{"compound": "amorphous Si3N4 with 4.3 NH2 and 4.3 NH per nm²", "system": "tricarbonyl(trimethylenemethane)ruthenium adsorbed on a full inhibitor layer of benzoic acid (bound by PhCOOH + NH2* → C7H5O2* + NH3; 4.3 per nm²), less one molecule per cell,, 1.16 nm² cell", "method": "transition-state theory on r2SCAN+rVV10", "remark": "not checked against measurements; one patch of a glass that a learned potential made; the slab has a lower form; with estimated vibrations", "base-10 logarithm of the rate constant for desorption of the intact molecule in s⁻¹ at 150 °C": 12.0}
{"compound": "native oxide of Co metal (wurtzite CoO(0001) model, 5.7 bridging OH groups per nm²)", "system": "full inhibitor layer of pyridine (bound by pyridine → pyridine*), 1.40 nm² cell, 2.8 molecules per nm²", "method": "transition-state theory on optB88-vdW//r2SCAN+rVV10", "remark": "r2SCAN+rVV10 missed its lab check on layers' densities and losses; this layer may not form; this method nearly closes the oxide's gap", "base-10 logarithm of the rate constant for desorption of the intact molecule in s⁻¹ at 150 °C": -1.8, "base-10 logarithm of the rate constant for desorption of the intact molecule in s⁻¹ at 250 °C": 1.8, "base-10 logarithm of the rate constant for desorption of the intact molecule in s⁻¹ at 350 °C": 4.2, "base-10 logarithm of the rate constant for desorption of the intact molecule in s⁻¹ at 450 °C": 5.9}
{"compound": "methyl-terminated amorphous SiO₂ with residual OH (2.8 Si-CH₃ and 1.4 OH per nm²), a model of SiOCH", "system": "MoO2Cl2 adsorbed on a full inhibitor layer of bis(dimethylamino)dimethylsilane (bound by SiMe2(NMe2)2 + H* → SiC4H12N* + C2H7N; 0.7 per nm²), 1.45 nm² cell", "method": "transition-state theory on HSE06-D3(BJ)//r2SCAN+rVV10", "remark": "not checked against measurements; one patch of a glass that a learned potential made; the slab may have a lower form; with estimated vibrations", "base-10 logarithm of the rate constant for desorption of the intact molecule in s⁻¹ at 250 °C": 11.3, "base-10 logarithm of the rate constant for desorption of the intact molecule in s⁻¹ at 400 °C": 12.5, "base-10 logarithm of the rate constant for desorption of the intact molecule in s⁻¹ at 550 °C": 13.2}
{"compound": "bare Ru(0001) surface", "system": "tricarbonyl(trimethylenemethane)ruthenium adsorbed on a full inhibitor layer of methanesulfonic acid (bound by MeSO3H → CH3SO3* + ½ H2; 5.7 per nm²), less one molecule per cell,, 1.57 nm² cell", "method": "transition-state theory on rev-vdW-DF2//r2SCAN+rVV10", "remark": "not checked against measurements; with estimated vibrations", "base-10 logarithm of the rate constant for desorption of the intact molecule in s⁻¹ at 150 °C": 12.3}